Simulation summary

| crystal | system | functional | remark | cumulative average reaction energy up to this coverage, starting from zero [eV] |
|---|---|---|---|---|
| silicon (110) surface, fully hydrogen-terminated with one H per top Si atom, after adsorbing 1.6 H per nm² | reaction H(g) → H(surface), 1.25 nm² cell | RPBE//r2SCAN+rVV10 | r2SCAN+rVV10 missed its lab check on metals; a rebuilt layer, which a real surface needn't reach | -2.03 |